Calculated properties

We ran PBEsol on the (100) surface of LaIr2SnSb (space group P4/nmm) (8.8 Å film) and found that its electronic DOS in a window of about ±0.2 eV centered on the Fermi energy is 0.645 states/eV per atom. We ran HSE06 on the (110) surface of HfAgZn (space group I4mm, #107) (10.8 Å thick film) and found that its electronic DOS in a window of about ±0.2 eV centered on the Fermi energy is 0.420 states/eV per atom. When the (010) surface of Sr2IrAuIn4 (space group Amm2, #38) (9.0 Å thick film) is calculated with HSE06, the electronic DOS in a window of about ±0.2 eV centered on the Fermi energy is 0.439 states/eV per atom. When the (110) surface of V3AsN (space group Cmcm) (11.7 Å film) is calculated with vdW-DF3-opt1 (remark: doubtful: the cells may differ in a second way, such as a distortion that only some of them made, so their differences needn't come from the stated change), the electronic DOS in a window of about ±0.2 eV centered on the Fermi energy is 0.757 states/eV per atom. We ran PBEsol on a (100)-oriented film of Ca2Pd2Bi (around 8 Å in thickness, indices relative to the ordered structure's axes, outermost Ca exchanged for Ba) (remark: doubtful) and found that its electronic DOS in a window of about ±0.2 eV centered on the Fermi energy is 0.411 states/eV per atom. When a (100)-oriented film of YPdBC (film thickness ~9 Å, plane indexed on the ordered lattice) is calculated with HSE06, the electronic DOS in a window of about ±0.2 eV centered on the Fermi energy is 0.165 states/eV per atom. When the (010) surface of MnP-type IrSi (space group Pnma, #62) (6.5 Å thick film) is calculated with vdW-DF3-opt1, the electronic DOS in a window of about ±0.2 eV centered on the Fermi energy is 0.457 states/eV per atom. We ran r2SCAN on a (101)-oriented film of Hf3Zn2In (~12 Å slab cut parallel to {301} of the tetragonal parent structure, with Al occupying the outermost Zn sites) and found that its electronic DOS in a window of about ±0.2 eV centered on the Fermi energy is 0.876 states/eV per atom.